DFT results

Crystal  Space group  Case  Functional  Remark  Result
gaseous InCl(OEt)  -  name: chloro(ethoxo)indium  ωB97M-V//ωB97X-D3(BJ)  not checked against measurements; the ion is at best metastable  adiabatic ionization energy 7.53 eV
OZn  -  zinc-site rhodium, net spin 1 μB at charge +2 and 2 μB at charge +1  HSE06 + one-dimensional multiphonon theory  such values missed their lab check badly, and real capture can be far faster  direct MPE hole capture cross section at 300 K (initial charge +1) 1.5e-17 cm²; direct MPE hole capture cross section at 150 K (initial charge +1) 2.3e-18 cm²; direct MPE hole capture cross section at 450 K (initial charge +1) 3.3e-17 cm²; C<sub>p</sub> (300 K, direct multiphonon capture, defect charge q = +1 before capture) 1.4e-10 cm³/s; apparent activation energy E<sub>σ</sub> for hole capture at charge +1, from the cross-section near 300 K 0.06 eV
w-BN with a 180° domain wall on (31-40)  -  an IDB* with a kink every 3½ cells, whose step moves those kinks  r²SCAN+rVV10  not checked against measurements; small changes of the gap are unreliable  calculated band gap (of a single domain, on the supercell's k-mesh) 5.8 eV; calculated band gap (with the walls, on the supercell's k-mesh) 5.7 eV; valence band maximum relative to that of a single domain -0.01 eV; conduction band edge relative to a single domain's -0.06 eV
dissociation of BH<sub>2</sub>OC(CF<sub>3</sub>)(CHC(CF<sub>3</sub>)(O))* into hfac* and BH<sub>2</sub>* on the Rh(111) surface  -  hfac: hexafluoroacetylacetonate  harmonic transition-state theory on r²SCAN+rVV10//rev-vdW-DF2  the same calculation in rev-vdW-DF2 missed its lab check on barriers; the barrier may be far too high, as the path may not begin at the reactant's lowest pose; the slab's lower magnetic state isn't used  300 °C reverse rate constant per site at unit coverages, log10(k/s⁻¹) 7.4; log10 of the reactive sticking coefficient at 300 °C 0.0
HfRh<sub>3</sub>  Pm-3m  -  LAK  not checked against measurements  combined area of the spin-up and spin-down Fermi surfaces 40.7 Å⁻²; ⟨v<sub>F</sub>⟩ 5.87 ×10⁵ m/s; density of states at the Fermi level 0.755 states/(eV atom)
gas-phase dissociation SiMe3(StBu)⁻ (in loosely held pieces) → SiMe3⁻ + StBu  -  -  ωB97M-V//ωB97X-D3(BJ)  not checked against measurements  reaction energy for dissociation at 0 K 3.05 eV
clean NiAl(110)  -  F atom (bonded to C; one of 3 alike) of intact adsorbed CF3COOH, coverage 1.08 per nm²  PBEsol ΔSCF on r²SCAN+rVV10 geometries  not checked against measurements  ΔBE(F 1s) vs. F bonded to C in CF<sub>3</sub>COOH(g) (adsorbate-free surface work function Φ added) -2.25 eV
β-N<sub>4</sub>Si<sub>3</sub>  P6<sub>3</sub>/m  silicon-site tantalum, net spin 1 μB at charge 0 and 0 μB at charge -1  HSE06  the spin is unsure; a lower electronic state was found; such energies were too low in their lab check  vertical emission energy for radiative capture of an electron by the defect in charge state 0 0.51 eV; vertical optical ionization energy, electron to the conduction band, initial charge state -1 2.71 eV; vertical photoluminescence energy for hole capture at charge -1 3.06 eV; E<sub>opt</sub> (vertical), hole photoionization to the valence band from charge 0 5.26 eV
the reaction cyclo[CCCH2CH2CHCHCHCH2]* → cyclo[CCCH2CHCHCHCHCH2]* + H* on Al/Ir-terminated IrAl(110)  -  -  optB88-vdW//rev-vdW-DF2  not checked against measurements  energy of reaction with all species adsorbed separately -0.45 eV
the gas-phase reaction HF + cyclo[OSiH2OSiH2] → HOSiH2OSiH2F  -  second reactant: a molecular model of a siloxane ring of two Si; surface modeled: silica  ωB97X-D3(BJ)  -  entropy of activation at 298 K and 1 bar (singlet pathway, from separated reactants) -129.0 J/(mol K); ΔZPVE from the separated reactants to the singlet TS 0.1 kJ/mol
reaction acac* → CH3C(O)CC(CH3)O* + H* on Al-terminated RuAl(100)  -  acac: acetylacetonate  harmonic transition-state theory on RPBE//rev-vdW-DF2  -  log₁₀ of the forward rate constant k<sub>f</sub> (s⁻¹) at 200 °C 6.8; log₁₀ of the forward rate constant k<sub>f</sub> (s⁻¹) at 300 °C 8.2; log₁₀ of the forward rate constant k<sub>f</sub> (s⁻¹) at 400 °C 9.1; 300 °C reverse rate constant per site at unit coverages, log10(k/s⁻¹) 3.8
gas-phase dissociative ionization e⁻ + AsHPh → AsH⁺ + Ph + 2 e⁻  -  -  B2GP-PLYP-D3(BJ)//ωB97X-D3(BJ)  not checked against measurements  thermochemical reaction threshold ΔE(0 K) 12.56 eV
gaseous W(O)Me  -  name: methyloxotungsten  PBE0-D3(BJ)//ωB97X-D3(BJ)  not checked against measurements  IP_vert 8.04 eV; adiabatic ionization energy 7.52 eV; EA_vert 1.16 eV; adiabatic electron affinity E<sub>ea</sub> 1.18 eV; VDE of the anion 1.20 eV
Al<sub>2</sub>Cu  I4/mcm  freestanding 0.57-nm-thick (110)-oriented thin film, 5 atomic layers, both faces Al-terminated and cut 1.35 Å above the next Al layer, with 4.9 H atoms/nm² adsorbed in an ordered layer on the top face  RPBE on rescaled r²SCAN geometries  not checked against measurements  E<sub>ads</sub> per H atom (vs. ½ H<sub>2</sub>, negative = exothermic, ZPE excluded) -0.16 eV
addition reaction MoO<sub>2</sub>I<sub>2</sub> + HI → MoO(OH)I<sub>3</sub> in the gas phase  -  -  ωB97M-V//ωB97X-D3(BJ)  not checked against measurements  reaction enthalpy ΔH<sub>r</sub> (298 K) 7.5 kJ/mol; Gibbs free energy of reaction at 100 °C and 1 bar 59.5 kJ/mol; Gibbs free energy of reaction at 200 °C and 1 bar 73.9 kJ/mol; Gibbs free energy of reaction at 300 °C and 1 bar 88.1 kJ/mol; Gibbs free energy of reaction at 400 °C and 1 bar 102.3 kJ/mol
reaction Mo(PhEt)2* + O* → Mo(PhEt)* + cyclo[C(CH2CH3)CHCH(O)CHCHCH]* on Mo(111)  -  PhEt: ethylbenzene  RPBE//rev-vdW-DF2  this method puts whole depositions too far uphill  energy of reaction with all species adsorbed separately -2.34 eV